Crystal  Space group  Case  Method  Remark  log₁₀[D(100 °C)/(m² s⁻¹)]  log₁₀[D(400 °C)/(m² s⁻¹)]  log₁₀[D(800 °C)/(m² s⁻¹)]  Apparent activation energy of the diffusion coefficient at 400 °C [eV]  log₁₀ of the diffusivity prefactor in m²/s at 400 °C
diniobium nitride (Nb2N)  No. 162  diffusion of interstitial hydrogen, without tunneling correction, fastest direction, parallel to the (001) plane  PBEsol + harmonic transition-state theory on rescaled r²SCAN geometries and vibrations  not checked against measurements; reaching this path from the most stable site may cost more  -15.3  -11.3  -9.5  0.66  -6.4